Calculated properties

Calculations on the interface between Y3Ge5 and ZnO(0001) with r2SCAN meta-GGA yield an interface energy E_int of -4.42 J/m2.
Calculations on the interface between α-FeSi2 and Si(001), with segregated N with r2SCAN meta-GGA yield an interface energy E_int of 0.96 J/m2.
With r2SCAN meta-GGA, we obtain for the interface between WRh3 and GaN(0001) an interface energy E_int of 1.46 J/m2.
Calculations on the interface between Ta2Ni and c-BN(001) with r2SCAN meta-GGA yield an interface energy E_int of 3.69 J/m2.
With r2SCAN meta-GGA, we obtain for the interface between V and AlN(10-10) an interface energy E_int of 2.21 J/m2.
With r2SCAN meta-GGA, we obtain for the interface between NiZn and 4H-SiC(0001) an interface energy E_int of 1.36 J/m2.
With r2SCAN meta-GGA, we obtain for the interface between ZrSi and Si(110), with segregated In an interface energy E_int of 1.46 J/m2.
With r2SCAN meta-GGA, we obtain for the interface between NbGa3 and GaN(000-1) an interface energy E_int of 1.26 J/m2.